Calculated properties

Task: estimate the ωB97M-V//ωB97X-D3(BJ) result for the gas-phase reaction Pt(CH3O)Cl(CO)2 + CH3OH → Pt(CH3O)2(CO)2 + HCl (remark: this method missed its lab check on transition metals' reaction enthalpies).
Answer: reaction enthalpy ΔH_r (298 K) 83.4 kJ/mol, ΔG_r at 1 bar and 100 °C 92.9 kJ/mol, ΔG_r at 1 bar and 200 °C 95.4 kJ/mol, ΔG_r at 1 bar and 300 °C 97.8 kJ/mol and ΔG_r at 1 bar and 400 °C 100.2 kJ/mol

Task: estimate the PBE0-D3(BJ)//ωB97X-D3(BJ) result for the gas-phase protolysis Ni(CH2CHCH2)Cp + CH3C(O)OH → Ni(CH2CHCH2)(CH3C(O)O) + CpH (remark: the same calculation in ωB97M-V missed its lab check on transition metals' reaction enthalpies).
Answer: reaction enthalpy ΔH_r (298 K) 30.3 kJ/mol

Task: estimate the PW6B95-D3(BJ)//ωB97X-D3(BJ) result for the gas-phase reaction of GaF3 with CH3CH(CH3)OH to form Ga(CH3CH(CH3)O)F2 by proton transfer and HF elimination.
Answer: reaction enthalpy ΔH_r (298 K) 10.2 kJ/mol

Q: What does PBE0-D3(BJ)//ωB97X-D3(BJ) give for the gas-phase reaction PtF6 + HBr → PtBrF5 + HF (remark: the same calculation in ωB97M-V missed its lab check on transition metals' reaction enthalpies; strong spin-orbit coupling is left out)?
A: The reaction enthalpy ΔH_r (298 K) is -121.9 kJ/mol.